Calculated properties

We ran r2SCAN on a Zn atom (bonded to 4 O; 2.43 Å from the defect) at interstitial H (charge -1; as a hydroxyl; nearest metals Zn at 2.4 Å, Zn at 2.6 Å, Zn at 2.7 Å, Zn at 2.7 Å and Zn at 2.7 Å) in non-crystalline Ga-Zn oxide of metal composition Ga:Zn = 1:5 (remark: not checked against measurements; a learned potential made the glass; metals trap two of the electrons, and in HSE06 such forms are almost never as stable as charge +1; includes a lasting rearrangement of the glass; without the cell's charged background, about 0.2 eV higher per unit of positive charge; with the core hole its sign may differ) and found that its Zn 1s binding energy shift without final-state effects, relative to the Zn average in the defect-free film is -0.06 eV and its Zn 1s binding energy shift in the initial-state approximation, relative to the same atom without the defect is -0.49 eV. When a Zn atom (bonded to 4 O; 3.95 Å from the defect) at an O vacancy (charge +2; the missing O was bonded to 1 Ga and 2 Zn; nearest metals Zn at 1.7 Å, Ga at 2.6 Å, Zn at 3.1 Å, Zn at 3.2 Å and Ga at 3.3 Å) in non-crystalline Ga-Zn oxide of metal composition Ga:Zn = 1:2 is calculated with r2SCAN (remark: not checked against measurements; a learned potential made the glass; without the cell's charged background, about 0.2 eV higher per unit of positive charge; with the core hole its sign may differ), the Zn 1s binding energy shift without final-state effects, relative to the Zn average in the defect-free film is 0.32 eV and the Zn 1s binding energy shift in the initial-state approximation, relative to the same atom without the defect is 0.29 eV. When a Zn atom (bonded to 4 O; 3.29 Å from the defect) at an O vacancy holding one H (charge +1; as H on metal; the missing O was bonded to 1 In and 3 Zn; nearest metals Zn at 2.1 Å, Zn at 2.2 Å, Zn at 2.4 Å, In at 2.4 Å and Zn at 3.1 Å) in non-crystalline In-Zn oxide of metal composition In:Zn = 1:5 is calculated with r2SCAN (remark: not checked against measurements; a learned potential made the glass; without the cell's charged background, about 0.2 eV higher per unit of positive charge; with the core hole its sign may differ), the Zn 1s binding energy shift without final-state effects, relative to the Zn average in the defect-free film is -0.28 eV and the Zn 1s binding energy shift in the initial-state approximation, relative to the same atom without the defect is 0.02 eV.